Calculated properties

sphalerite ZnTe, Al(Zn)–V(Te) pair, q = +1, point group Cs / PBEsol at r2SCAN's lattice (remark: the structure may be metastable in r2SCAN) / d(Al–Zn) at the defect (64-atom host supercell, 1 k-point): 2.621 Å